Calculated properties

Task: estimate the r2SCAN meta-GGA result for a P–B defect pair (P<sub>Si</sub>–B<sub>Si</sub>) in quartz (SiO<sub>2</sub>) [P3<sub>2</sub>21, #154] (charge +1, C1 symmetry, atom: the defect's P, with 4 O as neighbours).
Answer: on-site force constant along the stiffest axis (all other atoms fixed) 71.8 eV/Å², self-force constant along the middle principal axis with the rest of the lattice frozen 64.5 eV/Å² and smallest eigenvalue of the on-site force-constant matrix with all other atoms held fixed 59.0 eV/Å²

Task: estimate the PBEsol ΔSCF on r2SCAN+rVV10 geometries result for a surface O atom (bonded to 3 Sn; 2.2 Å below the surface's top heavy atom; one of 6 alike) of hydroxylated rutile SnO2(110), with 4.7 terminal OH and 4.7 bridging OH per nm² (remark: its lab check passed, but had no case like this).
Answer: O 1s core-electron binding energy (CEBE) relative to vacuum after calibration to a single measured line 535.96 eV and O 1s binding energy shift relative to the substrate peak 0.02 eV